DFT results

With ωB97M-V/SMD//B3LYP-D4, we obtain for the second transition state in the aqueous cleavage of the Ge-H bond of Ge(GeH3)(OH)2-H (a cluster model of germanium) by water (3 further explicit waters, in pure water, associative path; at this point: Ge-H breaks and H transfer) a bond order (Wiberg) of the Ge–H linkage to the departing fragment of 0.38, a net atomic charge of the germanium centre from intrinsic atomic orbitals of 1.22 e and an IAO charge on the leaving H of -0.26 e.
Calculations on the first transition state in the aqueous cleavage of the Ge-H bond of Ge(GeH3)(OH)2-H (a cluster model of germanium) by HF (3 further explicit waters, etchant at 1 mol/L, associative path; at this point: Ge-F forms and 2 H transfers) with ωB97M-V/SMD//B3LYP-D4 yield a bond order (Wiberg) of the Ge–H linkage to the departing fragment of 0.91, a net atomic charge of the germanium centre from intrinsic atomic orbitals of 1.06 e, an IAO charge on the leaving H of -0.11 e and a Wiberg bond order (WBO) of the forming germanium–fluorine bond of 0.20.
Calculations on the second transition state in the aqueous cleavage of the Ge-H bond of Ge(OH)3-H by water (3 further explicit waters, in pure water, associative path; at this point: Ge-H breaks and H transfer) with ωB97M-V/SMD//B3LYP-D4 yield a bond order (Wiberg) of the Ge–H linkage to the departing fragment of 0.31, a net atomic charge of the germanium centre from intrinsic atomic orbitals of 1.67 e and an IAO charge on the leaving H of -0.20 e.
Calculations on the second transition state in the aqueous oxidation of the Ge-H bond of GeH(SiH3)F-H (a cluster model of SiGe) by HO2⁻ (3 further explicit waters, etchant at 1 mol/L, multistep oxidation; at this point: H-O forms, Ge-H breaks, O-O breaks and H transfer) with ωB97M-V/SMD//B3LYP-D4 (remark: probably too high, as this functional overestimates saddles with a long O-O bond) yield a bond order (Wiberg) of the Ge–H linkage to the departing fragment of 0.54, a net atomic charge of the germanium centre from intrinsic atomic orbitals of 0.84 e and an IAO charge on the leaving H of -0.09 e.